DFT results

Calculations on PdCrO2 (R-3m) with r²SCAN yield an elongation of the Wulff polyhedron of 1.37, an equilibrium crystal shape (ECS) flatness of 1, a weighted surface energy of the Wulff shape of 1.475 J/m^2, a 5 nm particle formation energy of -1.554 eV per atom and a Wadell sphericity of the Wulff polyhedron of 0.89.

With r²SCAN, we obtain for Ti9C4O2 (P-3c1) an elongation of the Wulff polyhedron of 1, an equilibrium crystal shape (ECS) flatness of 1.05, a fractional area of the dominant set of symmetry-equivalent faces on the Wulff polyhedron of 48 %, a weighted surface energy of the Wulff shape of 2.203 J/m^2, a 5 nm particle formation energy of -1.104 eV per atom and a Wadell sphericity of the Wulff polyhedron of 0.96.

Calculations on tetragonal NiBa2O4 (I4/mmm) with r²SCAN yield an elongation of the Wulff polyhedron of 1, an equilibrium crystal shape (ECS) flatness of 1.88, a fractional area of the dominant set of symmetry-equivalent faces on the Wulff polyhedron of 50 %, a weighted surface energy of the Wulff shape of 0.52 J/m^2, a 5 nm particle formation energy of -2.016 eV per atom and an area fraction of {001} facets in the Wulff shape of 50.4 %.

Calculations on tetragonal HfSiS (P4/nmm) with r²SCAN yield an elongation of the Wulff polyhedron of 1, an equilibrium crystal shape (ECS) flatness of 3.61, a fractional area of the dominant set of symmetry-equivalent faces on the Wulff polyhedron of 63 %, a weighted surface energy of the Wulff shape of 0.77 J/m^2, a 5 nm particle formation energy of -1.128 eV per atom and a Wadell sphericity of the Wulff polyhedron of 0.71.